Simulation summary

SevenNet-0 (machine-learned potential) run on cubic PbZrO₃ (remark: without LO-TO splitting) finished: highest phonon wavenumber at q = 0 (without LO–TO splitting) = 514 cm-1
DFT-LDA run on zinc-blende InAs [#216], -2.4% equibiaxial strain in (001), other strain components zero finished: lowest ω_opt(Γ) (< 0 if imaginary) = 228.1 cm-1
LAK run on Sn₄PbSi₃ [#25], keeping the Sn₄GeSi₃ lattice finished: electronic DOS in a window of about ±0.2 eV centered on the Fermi energy = 0.047 states/eV per atom
DFT (PBEsol) run on Ge3Si [P-6m2] finished: volume = 22.2 A^3/atom
DFT (PBEsol) run on ordered Mg₀.₇₅Zn₀.₂₅F₂ [#44] (remark: doubtful) finished: hole eff. mass (directional harmonic avg.) = 4.667 m_0
PET-MAD-S 1.6 (machine-learned potential) run on Ga7P4As3 [R3] finished: lowest ω_opt(Γ) (< 0 if imaginary) = 87.31 cm-1
DFT (PBEsol) run on Si3Ge3N8 [Cc], +1.8% shear strain between [001] and [010] finished: strain-induced change in total energy = 1.227 meV atom⁻¹, τ = 1.910 GPa
GFN1-xTB (tight binding) run on ordered Ge₀.₇₅Sn₀.₂₅ [#115], under biaxial strain of -2% in the (100) plane finished: strain-induced change in total energy = 6.797 meV atom⁻¹, average in-plane stress (tensile positive) = -1.859 GPa